PbCd4Te5 (space group No. 44) was studied in r2SCAN+rVV10, where its calculated lowest direct bandgap including spin-orbit interaction equals 1.58 eV.
Ca2Ni3IrGa4 (space group No. 115) was studied in r2SCAN meta-GGA, where its Ga 4p electron count per atom (filled states) equals 2.5 and its gallium 4p band centre (filled states only, Fermi level at zero) equals -3.03 eV.
C10H14N2O4Se (space group P21) was studied in r2SCAN+rVV10, where its E_hull equals 175 meV per atom, its cohesive energy per atom equals 4.65 eV per atom and its D_calc equals 1.84 g/cm3.
CaAu11Al (space group No. 12) was studied in r2SCAN meta-GGA, where its L* equals 85, its color coordinate a* equals 0.00, its CIE b* equals 13 and its chroma C* equals 13.
Within r2SCAN meta-GGA, PtZn3 (space group No. 59) is found to have a bare Drude plasma energy of 6.84 eV, a smallest eigenvalue of the unscreened plasma frequency tensor of 5.75 eV, a lowest plasmon energy ħω_pl of 14.43 eV, a quasi-static Q_LSPR (−ε_1/ε_2) at 633 nm of 1.1, a fraction of incident sunlight absorbed by an opaque specimen of 29 % and a visible light transmission (VLT) through a 10 nm film of 36 %.
Cs3HgBr5 (space group No. 62) was studied in r2SCAN with spin–orbit coupling, where its valence-band spin splitting Δ_v equals 0.00 meV, its k-linear spin-splitting coefficient of the valence band equals 0.00 eV Å, its spin splitting of the conduction band equals 0.00 meV and its spin-splitting parameter α of the conduction band equals 0.00 eV Å.
Within r2SCAN meta-GGA, CaMgPt2Al (space group No. 119) is found to have an imaginary part of the dielectric constant due to interband transitions at 3 eV of 9.0 and an imaginary part of the dielectric constant due to interband transitions at 5 eV of 4.3.
Within r2SCAN+rVV10, CsInSnBr4 (space group I4mm) is found to have an energy spacing of the two uppermost valence bands of 1.98 eV.
Tl4GeSiS6 (space group No. 1) was studied in r2SCAN+rVV10, where its mean Tl Bader volume equals 30.0 Å³, its mean Ge Bader volume equals 12.6 Å³, its mean Si Bader volume equals 5.7 Å³ and its mean S Bader volume equals 29.1 Å³.
Within r2SCAN meta-GGA, Na3NdSm2S6 (space group C2/m) is found to have a cell volume per atom of 24.0 Å3/atom.
Within r2SCAN meta-GGA, PrRhSi2 (space group No. 63) is found to have a cell volume per atom of 18.9 Å3/atom.
Within r2SCAN meta-GGA, CrRh2Au (space group No. 123) is found to have a DOS at the Fermi level (SOC included) of 0.81 per eV per atom.
CuScGeSe3 (space group Cmcm) was studied in r2SCAN with spin–orbit coupling, where its r²SCAN bandgap including SOC equals 0.20 eV.
Within r2SCAN meta-GGA, ScTi2Sn (space group No. 63) is found to have a nearest-neighbour Ti–Ti distance of 2.81 Å and a nearest-neighbour Sc–Sn distance of 2.94 Å.
Within r2SCAN meta-GGA, La2IrPt (space group No. 164) is found to have a La 5d electron count per atom (filled states) of 2.1, a lanthanum 5d band centre (filled states only, Fermi level at zero) of -2.68 eV, a La 4f electron count per atom (filled states) of 0.2, a lanthanum 4f band centre (filled states only, Fermi level at zero) of -2.40 eV, an Ir 5d electron count per atom (filled states) of 8.0 and an iridium 5d band centre (filled states only, Fermi level at zero) of -2.42 eV.
Within r2SCAN meta-GGA, B2 LaHg is found to have a nearest-neighbour La–Hg distance of 3.37 Å.